DFT results

TiO2 in the rutile structure, (111) film at -3% biaxial strain, space group Cm, the ideal rutile cell's axes a ≤ b; PBEsol on r2SCAN+rVV10 geometries (remark: not checked against measurements); a-axis Born effective charge averaged over the Ti atoms: 6.46 e; mean Born effective charge Z*bb of Ti: 6.46 e; site-averaged BEC of Ti along c: 7.49 e; a-axis Born effective charge averaged over the O atoms: -3.23 e; mean Born effective charge Z*bb of O: -3.23 e; site-averaged BEC of O along c: -3.74 e
ruthenium metal [P6_3/mmc], freestanding 1.07-nm-thick (0001)-oriented thin film, 5 atomic planes, ordered array of 7.9 N adatoms per nm² on the upper surface, at 300 K, current flow in the [1-100] direction; RPBE on rescaled r2SCAN geometries (remark: not checked against measurements); ballistic Landauer conductance per width: 18.5 G₀/nm; ballistic conductance per unit cross-sectional area: 1.33 ×10¹⁵ S/m²; (G_bal/A)/(G_bal/A)_bulk: 0.963; ratio of electrical conductivity to that of the bulk for a common constant relaxation time: 0.648; G_bal/G_bal,clean along the same crystal direction: 0.778
silanol-terminated SiO2(101) in the α-cristobalite structure, αOH = 4.9 OH/nm² (single silanols only), reaction O-SiH2I* + O3 → O-SiHI(OOOH)* (oxidant's insertion; following O-H* + SiH2I2 → O-SiH2I* + HI; the grafted Si is bonded to one O of the surface), 1.63 nm² simulation cell; transition-state theory on r2SCAN+rVV10 (remark: not checked against measurements; one determinant describes ozone poorly); log10 of the reaction rate per free site in s⁻¹ from the gas at 1 Torr and 100 °C: 3.9; log10 of the reaction rate per free site in s⁻¹ from the gas at 1 Torr and 200 °C: 3.5; log10 of the reaction rate per free site in s⁻¹ from the gas at 1 Torr and 300 °C: 3.3; log10 of the reaction rate per free site in s⁻¹ from the gas at 1 Torr and 400 °C: 3.2; base-10 logarithm of the rate constant (s⁻¹) at 100 °C, with the adsorbed state as the initial state: 9.9; base-10 logarithm of the rate constant (s⁻¹) at 200 °C, with the adsorbed state as the initial state: 10.5
rock-salt titanium monocarbide, vacancy-mediated B diffusion on the C sublattice, path: the lowest for long-range travel; r2SCAN (remark: a rival form or path lies close; not checked against measurements); minimum eigenvalue of ΔPij = Pij(saddle) − ⟨Pij(ground state)⟩, averaged over orientations, P being the elastic dipole tensor (positive for expansion): -7.1 eV; intermediate principal component of the activation elastic dipole, saddle point minus orientation-averaged ground state (positive if it expands the crystal): 3.3 eV; largest principal value of the saddle-point elastic dipole tensor relative to the orientationally averaged ground-state dipole tensor (positive for lattice expansion): 25.7 eV